Simulation summary

| Formula | Space group | Case | Theory | Mean distance to the nearest neighbour [Å] | Shortest distance from Ag to its first shell of neighbours [Å] | Longest distance from Ag to its first shell of neighbours [Å] |
|---|---|---|---|---|---|---|
| monoclinic Cu2Ag5In3 | Pm | (001) biaxial strain, ε_∥ = +3%, ε_⊥ = 0 | PBE | 2.775 | 2.733 | 3.482 |